r²SCAN+rVV10 run on U(P₂S₆)₂ (space group I4₁/a) finished: formation energy per atom = -0.54 eV/atom
r²SCAN run on Sr2CuO2F2 (space group I4/mmm) finished: rms displacement of Sr along c at 298 K = 0.078 Å, rms displacement of Sr perpendicular to c at 298 K = 0.078 Å, rms displacement of Cu along c at 298 K = 0.081 Å, rms displacement of Cu perpendicular to c at 298 K = 0.066 Å, rms displacement of O along c at 298 K = 0.100 Å, rms displacement of O perpendicular to c at 298 K = 0.079 Å
r²SCAN+rVV10 run on SrGa₂Se₄ (space group Cccm), at T = 600 K finished: median vg of heat-carrying phonons along the κ_max direction = 1.5 km s⁻¹, median τ of heat-carrying phonons along the κ_max direction = 5.8 ps
HSE06+SOC run on ordered Ge₀.₇₅Si₀.₂₅O₂ (space group P3₂21), mobile electrons finished: 900 K Seebeck coefficient when doped to 1e+18 carriers per cubic centimeter = -537 uV/K, 900 K Seebeck coefficient when doped to 1e+19 carriers per cubic centimeter = -341 uV/K, 900 K Seebeck coefficient when doped to 1e+20 carriers per cubic centimeter = -159 uV/K
r²SCAN run on Nb4NiSi (space group P4/mcc) finished: intrinsic resistivity at 300 K = 93.0 uOhm cm
r²SCAN+rVV10 run on BaSrAg₂P₂ (space group P3̄m1) finished: first moment of the normalized barium partial phonon density of states = 89 1/cm, first moment of the normalized strontium partial phonon density of states = 113 1/cm, first moment of the normalized silver partial phonon density of states = 98 1/cm, first moment of the normalized phosphorus partial phonon density of states = 215 1/cm
r²SCAN run on Ba₂ZnWO₆ (space group Fm3̄m) finished: ω_max = 813 1/cm, average phonon wavenumber = 299 1/cm, first-moment Debye temperature = 573 K, largest frequency gap in the phonon band structure = 102 1/cm, phonon zero-point energy EZP = 55.6 meV atom⁻¹, specific heat capacity at constant volume cV (T = 298 K) = 0.329 J/(g K)
r²SCAN run on L12 Pt₃In (remark: without LO-TO splitting) finished: highest-frequency Γ mode without LO–TO splitting = 182 1/cm